LAK on r2SCAN geometries run on non-crystalline In-Zn oxide of metal composition In:Zn = 1:5, Zn atom (bonded to 4 O; 2.93 Å from the defect) at interstitial H (charge -1; as a hydroxyl; nearest metals Zn at 2.4 Å, Zn at 2.6 Å, Zn at 2.7 Å, Zn at 2.9 Å and Zn at 3.0 Å) (remark: such values missed their lab check; a learned potential made the glass; it may ionize in a larger cell; metals trap two of the electrons, and in HSE06 such forms are almost never as stable as charge +1) finished: QCC C_Q for Zn-67 = -26.6 MHz
r2SCAN meta-GGA run on non-crystalline In-Zn oxide of metal composition In:Zn = 1:3, Zn atom (bonded to 4 O at 1.90 to 2.14 Å), sample 5, generated by quenching, no defect introduced (remark: such values missed their lab check; a learned potential made the glass) finished: QCC C_Q for Zn-67 = 36.4 MHz, EFG tensor asymmetry = 0.50
HSE06 on r2SCAN geometries run on non-crystalline Ga-Zn oxide of metal composition Ga:Zn = 1:2, Zn atom (bonded to 4 O; 3.91 Å from the defect) at an O vacancy holding one H (charge -1; as H on metal; the missing O was bonded to 1 Ga and 2 Zn; nearest metals Zn at 1.4 Å, Ga at 1.6 Å, Zn at 2.3 Å, Zn at 3.2 Å and Zn at 3.3 Å) (remark: such values missed their lab check; a learned potential made the glass; metals trap two of the electrons, and in HSE06 such forms are almost never as stable as charge +1) finished: QCC C_Q for Zn-67 = -24.4 MHz
r2SCAN meta-GGA run on non-crystalline In-Zn oxide of metal composition In:Zn = 1:2, Zn atom (bonded to 4 O; 1.92 Å from the defect) at an O vacancy (charge +2; the missing O was bonded to 1 In and 3 Zn; nearest metals Zn at 1.9 Å, Zn at 2.3 Å, In at 2.3 Å, Zn at 2.6 Å and Zn at 2.9 Å) (remark: such values missed their lab check; a learned potential made the glass) finished: QCC C_Q for Zn-67 = 26.9 MHz, EFG tensor asymmetry = 0.65
HSE06 on r2SCAN geometries run on amorphous In-Ga-Zn-O (In:Ga:Zn = 2:1:3), Zn atom (bonded to 4 O and 1 H; to 4 O without the defect; 1.89 Å from the defect) at an O vacancy holding one H (charge +1; as H on metal; the missing O was bonded to 1 Ga and 2 Zn; nearest metals Ga at 1.8 Å, Zn at 1.9 Å, Zn at 2.1 Å, Zn at 2.9 Å and Ga at 3.3 Å) (remark: such values missed their lab check; a learned potential made the glass) finished: QCC C_Q for Zn-67 = -18.6 MHz
LAK on r2SCAN geometries run on amorphous In-Ga-Zn-O (In:Ga:Zn = 1:3:2), Zn atom (with a share of the trapped electrons; neighbours O at 1.97, 1.98 and 2.19 Å; nearest metal In at 2.62 Å; 2.77 Å from the defect) at interstitial H (charge -1; as a hydroxyl; nearest metals Zn at 2.4 Å, Ga at 2.4 Å, In at 2.7 Å, Zn at 2.8 Å and Zn at 2.8 Å) (remark: such values missed their lab check; a learned potential made the glass; metals trap two of the electrons, and in HSE06 such forms are almost never as stable as charge +1) finished: QCC C_Q for Zn-67 = 26.1 MHz, EFG tensor asymmetry = 0.26
LAK on r2SCAN geometries run on non-crystalline Ga-Zn oxide of metal composition Ga:Zn = 1:5, Zn atom (bonded to 4 O; 2.58 Å from the defect) at interstitial H (charge -1; as a hydroxyl; nearest metals Zn at 2.3 Å, Zn at 2.3 Å, Ga at 2.4 Å, Zn at 2.4 Å and Zn at 2.6 Å) (remark: such values missed their lab check; a learned potential made the glass; it may ionize in a larger cell; metals trap two of the electrons, and in HSE06 such forms are almost never as stable as charge +1) finished: QCC C_Q for Zn-67 = 27.4 MHz
LAK on r2SCAN geometries run on amorphous In-Ga-Zn oxide (In:Ga:Zn = 2:1:2), Zn atom (bonded to 4 O; 3.58 Å from the defect) at an O vacancy (charge 0; the missing O was bonded to 2 In and 1 Ga; nearest metals In at 1.5 Å, In at 2.0 Å, Ga at 2.1 Å, Ga at 3.2 Å and Zn at 3.4 Å) (remark: such values missed their lab check; a learned potential made the glass) finished: QCC C_Q for Zn-67 = -21.8 MHz
HSE06 on r2SCAN geometries run on non-crystalline Ga-Zn oxide of metal composition Ga:Zn = 1:1, Zn atom (bonded to 4 O; 2.40 Å from the defect) at an O vacancy holding two H (charge +2; as one H on metal and a hydroxyl; the missing O was bonded to 2 Ga and 1 Zn; nearest metals Ga at 1.7 Å, Ga at 1.9 Å, Zn at 2.3 Å, Zn at 2.7 Å and Ga at 3.4 Å) (remark: such values missed their lab check; a learned potential made the glass) finished: QCC C_Q for Zn-67 = 18.4 MHz
LAK on r2SCAN geometries run on non-crystalline In-Zn oxide of metal composition In:Zn = 2:1, Zn atom (bonded to 5 O; 3.78 Å from the defect) at interstitial H (charge +1; as a hydroxyl; nearest metals Zn at 2.3 Å, Zn at 2.4 Å, In at 2.7 Å, Zn at 2.9 Å and In at 2.9 Å) (remark: such values missed their lab check; a learned potential made the glass) finished: QCC C_Q for Zn-67 = -18.9 MHz
r2SCAN meta-GGA run on amorphous In-Ga-Zn-O (In:Ga:Zn = 1:4:1), Zn atom (bonded to 5 O at 1.99 to 2.08 Å), sample 5, generated by quenching, no defect introduced (remark: such values missed their lab check; a learned potential made the glass) finished: QCC C_Q for Zn-67 = 18.9 MHz, EFG tensor asymmetry = 0.21
r2SCAN meta-GGA run on amorphous In-Ga-Zn oxide (In:Ga:Zn = 1:1:2), Zn atom (bonded to 4 O; 3.78 Å from the defect) at an O vacancy with one H 3.1 Å away (charge -1; as H on metal; the missing O was bonded to 1 In, 1 Ga and 2 Zn; the metals nearest to the vacant site are In at 1.7 Å, In at 2.1 Å, Zn at 2.2 Å, Ga at 2.7 Å and Zn at 3.2 Å) (remark: such values missed their lab check; a learned potential made the glass; metals trap two of the electrons, and in HSE06 such forms are almost never as stable as charge +1; includes a lasting rearrangement of the glass) finished: QCC C_Q for Zn-67 = -24.2 MHz, EFG tensor asymmetry = 0.50
HSE06 on r2SCAN geometries run on amorphous In-Ga-Zn oxide (In:Ga:Zn = 1:3:6), Zn atom (bonded to 5 O; 2.43 Å from the defect) at interstitial H (charge +1; as a hydroxyl; nearest metals Zn at 2.3 Å, Zn at 2.4 Å, Zn at 2.5 Å, Ga at 2.8 Å and Zn at 2.8 Å) (remark: such values missed their lab check; a learned potential made the glass) finished: QCC C_Q for Zn-67 = -21.0 MHz
r2SCAN meta-GGA run on amorphous In-Ga-Zn-O (In:Ga:Zn = 2:3:1), Zn atom (bonded to 4 O; to 5 O without the defect; 2.67 Å from the defect) at an O vacancy (charge +2; the missing O was bonded to 2 In, 1 Ga and 1 Zn; nearest metals In at 2.3 Å, In at 2.6 Å, Zn at 2.7 Å, Ga at 2.7 Å and In at 3.4 Å) (remark: such values missed their lab check; a learned potential made the glass) finished: QCC C_Q for Zn-67 = -26.2 MHz, EFG tensor asymmetry = 0.15
LAK on r2SCAN geometries run on amorphous Ga-Zn oxide (Ga:Zn = 5:1), Zn atom (bonded to 4 O; 3.30 Å from the defect) at an O vacancy (charge +2; the missing O was bonded to 2 Ga and 1 Zn; nearest metals Zn at 2.2 Å, Ga at 2.4 Å, Ga at 2.9 Å, Zn at 3.3 Å and Ga at 3.3 Å) (remark: such values missed their lab check; a learned potential made the glass; includes a lasting rearrangement of the glass) finished: QCC C_Q for Zn-67 = 34.5 MHz
HSE06 on r2SCAN geometries run on amorphous In-Ga-Zn oxide (In:Ga:Zn = 1:1:4), Zn atom (bonded to 5 O; to 4 O without the defect; 2.51 Å from the defect) at interstitial H (charge +1; as a hydroxyl; nearest metals Zn at 2.4 Å, Zn at 2.5 Å, Zn at 2.5 Å, Zn at 2.7 Å and In at 3.2 Å) (remark: such values missed their lab check; a learned potential made the glass; the sign means little, as η is near 1) finished: QCC C_Q for Zn-67 = 18.1 MHz